First-principles data

rhombohedral As4 Cd1 Ga4 S1 (R3m) by r²SCAN => ion-clamped dielectric constant (r²SCAN) 10.35
orthorhombic ordered Sc$_{0.5}$Al$_{0.5}$N (Pmc2$_{1}$) by r²SCAN => ion-clamped dielectric constant (r²SCAN) 5.37
Bi2O2(TeO3) (Aem2) by r²SCAN => ion-clamped dielectric constant (r²SCAN) 5.10
MgGeTeO6 (P-31c) by r²SCAN => ion-clamped dielectric constant (r²SCAN) 3.46
monoclinic Ag$_{2}$SO$_{3}$ (silver(I) sulfite) (P2$_{1}$/c) by r²SCAN => ion-clamped dielectric constant (r²SCAN) 4.25
tetragonal yttrium digermanate by r²SCAN => ion-clamped dielectric constant (r²SCAN) 3.49
tetragonal Ag2 Mg1 Si1 Te4 (I-42m) by r²SCAN => ion-clamped dielectric constant (r²SCAN) 7.95
α-tetraphosphorus pentasulfide by r²SCAN => ion-clamped dielectric constant (r²SCAN) 4.95
sulvanite-type copper vanadium telluride (P-43m) by r²SCAN => ion-clamped dielectric constant (r²SCAN) 10.06
monoclinic CaV$_{2}$O$_{6}$ (calcium metavanadate) (C2/m) by r²SCAN => ion-clamped dielectric constant (r²SCAN) 3.74
ilmenite NaSbO3 (R-3) by r²SCAN => ion-clamped dielectric constant (r²SCAN) 3.10
delafossite CuRhO2 (R-3m) by r²SCAN => ion-clamped dielectric constant (r²SCAN) 9.69
Ag4(SO4)Se (P213) by r²SCAN => ion-clamped dielectric constant (r²SCAN) 6.29
chalcopyrite MgSnP$_{2}$ by r²SCAN => ion-clamped dielectric constant (r²SCAN) 8.09
monoclinic Al1 Ga2 Te3 (C2/m) by r²SCAN => ion-clamped dielectric constant (r²SCAN) 7.36
orthorhombic Hf1 O5 Sc2 (Cmcm) by r²SCAN => ion-clamped dielectric constant (r²SCAN) 3.88
SrBi2O4 (C2/m) by r²SCAN => ion-clamped dielectric constant (r²SCAN) 4.65
LiInW2O8 (C2/c) by r²SCAN => ion-clamped dielectric constant (r²SCAN) 4.36
orthorhombic As1 Cd1 P1 (Pna2$_{1}$) by r²SCAN => ion-clamped dielectric constant (r²SCAN) 9.64
tetragonal F1 Na5 Nd4 O16 Si4 (I-4) by r²SCAN => ion-clamped dielectric constant (r²SCAN) 3.01
monoclinic InSbO$_{4}$ (indium antimonate) (P2/c) by r²SCAN => ion-clamped dielectric constant (r²SCAN) 4.18
GaTaO4 (C2/m) by r²SCAN => ion-clamped dielectric constant (r²SCAN) 3.95
rhombohedral Al1 B2 Bi1 O6 (R-3) by r²SCAN => ion-clamped dielectric constant (r²SCAN) 3.91
orthorhombic Al1 Cd1 Sb1 Te1 (Pmn2$_{1}$) by r²SCAN => ion-clamped dielectric constant (r²SCAN) 8.83